Computed values

PoGa2S4 [I4/m]; DFT (r2SCAN); total (electronic + ionic) dielectric constant: 12.8
orthorhombic perovskite strontium zirconate [Pnma], under +4.5% shear between [010] and [100]; DFT (PBEsol); total (electronic + ionic) dielectric constant: 38.4; vs experiment: unstrained SrZrO3 (Pnma): static permittivity = 30 (ceramic, at 11 GHz)
GaInCdSe2Te2 [C2], at a pressure of 2 GPa; DFT (PBEsol) (remark: doubtful); total (electronic + ionic) dielectric constant: 12.6
Rb6Te2SeS [P3]; DFT (PBEsol); total (electronic + ionic) dielectric constant: 7.5